Computed values

## gas-phase reaction SiH3(nBu) → SiH2 + butane
PBE0-D3(BJ) results
reaction enthalpy at 298 K: 233.5 kJ/mol
reaction entropy at 298 K and 1 bar: 149 J/(mol K)

## H-terminated Si(110) (one H per top-layer Si atom), (dimethylamino)trimethylsilane adsorbed, 1.25 nm² cell
optB88-vdW//r2SCAN+rVV10 results
remark: not checked against measurements
molecular adsorption energy (negative if bound): -0.60 eV

## gas-phase reaction CoI2 + H2 → CoHI + HI
transition-state theory on CCSD(T)//PBE0-D3(BJ) results
remark: not checked against measurements; the saddle lies below the separated products; spin-orbit coupling is treated only roughly; the program warned about an electronic state; oxidative addition wasn't searched
log10 of the rate per molecule in s⁻¹ under 100 Pa of the co-reactant (200 °C): -9.3
log10 of the rate per molecule in s⁻¹ under 100 Pa of the co-reactant (300 °C): -6.6
log10 of the rate per molecule in s⁻¹ under 100 Pa of the co-reactant (400 °C): -4.7

## hydrogen-terminated GaN(0001) surface, reaction InCH3(g) + H* → InH(CH3)* (insertion in a surface bond) at a surface Ga atom, H on three top atoms in four, 1.05 nm² cell
rev-vdW-DF2//r2SCAN+rVV10 results
remark: not checked against measurements; other bonds change too
reaction energy (from the separated reactants to the product): -1.81 eV